Calculated properties

GGA-PBEsol predicts that ordered In0.8Ga0.2P0.6Sb0.4 (R3m) ((11-20) biaxial strain, ε = +1.6%) has an energy relative to the unstrained cell of 4.361 meV/atom and a mean in-plane stress, positive in tension of 1.512 GPa.

GGA-PBEsol gives Fr2AgAsCl6 (Fm-3m) ((001) biaxial strain, ε = +2.4%) an energy relative to the unstrained cell of 4.207 meV/atom and a mean in-plane stress, positive in tension of 0.923 GPa.

vdW-DF3-opt1 predicts that rutile lead dioxide ((100) biaxial strain, ε = +1.2%) has an energy relative to the unstrained cell of 0.577 meV/atom and a mean in-plane stress, positive in tension of 1.674 GPa.

r²SCAN+rVV10 gives MoSeTe (R3m) ((0001) biaxial strain, ε∥ = +3%, ε⊥ = 0) an energy relative to the unstrained cell of 22.75 meV/atom and a mean in-plane stress, positive in tension of 5.124 GPa.

r²SCAN gives Sc2Se2Te (Immm) ((100) biaxial strain, ε = +0.5%) an energy relative to the unstrained cell of 0.387 meV/atom and a mean in-plane stress, positive in tension of 0.537 GPa.

PET-OMat-S (machine-learned potential) gives wolframite-type NiMoO4 (P2/c) (+1.2% uniaxial strain along [100]) (remark: not the ground state) an energy relative to the unstrained cell of 0.713 meV/atom and a uniaxial stress, positive in tension of 1.750 GPa.

MACE-MPA-0 (machine-learned potential) gives delta-tungsten carbide (strained +4.5% in shear between [0001] and [11-20]) an energy relative to the unstrained cell of 14.88 meV/atom and a shear stress of 10.23 GPa.

SevenNet-l3i5 (machine-learned potential) gives KClF6 (R-3) (+2.25% [11-20] uniaxial strain) (remark: doubtful) an energy relative to the unstrained cell of 0.473 meV/atom and a uniaxial stress, positive in tension of 0.440 GPa.

EAM (force field) gives TaPt (Pmma) (+2% uniaxial strain along [001], other dimensions held) (remark: doubtful: it relaxed to a cell whose proportions differ from the given one's by over 8%) an energy relative to the unstrained cell of 4.693 meV/atom and a uniaxial stress, positive in tension of 4.368 GPa.

rev-vdW-DF2 gives Sr2OIBr (Ima2) ((100) biaxial strain, ε = +1.5%) an energy relative to the unstrained cell of 2.066 meV/atom and a mean in-plane stress, positive in tension of 0.747 GPa.

AM05 predicts that AlGa2P2Sb (Cm) ((100) biaxial strain, ε = +1%) has an energy relative to the unstrained cell of 2.091 meV/atom and a mean in-plane stress, positive in tension of 1.474 GPa.

r²SCAN gives zinc-blende cadmium sulfide (F-43m) (+0.5% [001] uniaxial strain) an energy relative to the unstrained cell of 0.058 meV/atom and a uniaxial stress, positive in tension of 0.133 GPa.

r²SCAN+D3(BJ) predicts that Ga6Se5S (P3m1) (+2.4% [1-100] uniaxial strain) has an energy relative to the unstrained cell of 4.059 meV/atom and a uniaxial stress, positive in tension of 2.246 GPa.

PET-MAD-S 1.6 (machine-learned potential) gives CuF3 (copper(III) fluoride) (P6_322) ((10-10) biaxial strain, ε = -2%) an energy relative to the unstrained cell of 3.894 meV/atom and a mean in-plane stress, positive in tension of -2.971 GPa.

GGA-PBEsol gives ordered CdS0.2Te0.8 (I-4) (strained +2.25% in shear between [001] and [110]) an energy relative to the unstrained cell of 1.047 meV/atom and a shear stress of 0.467 GPa.

AM05 gives Li3Sb (Fm-3m) (+1.2% shear strain between [110] and [001]) an energy relative to the unstrained cell of 0.370 meV/atom and a shear stress of 0.587 GPa.